Simulation summary

Task: estimate the PBEsol on HSE06 geometries result for Ge on Zr's site next to interstitial F in monoclinic ZrO2 in P21/c (charge 0, spin 1/2, about C1 symmetry, nucleus: Zr with 8 O at 2.05 to 2.38 Å, 2.23 Å from the atom with the most spin) (remark: a lower, rearranged state exists).
Answer: quadrupolar coupling constant of ⁹¹Zr 26.2 MHz and local spin population from Voronoi analysis -0.011 electrons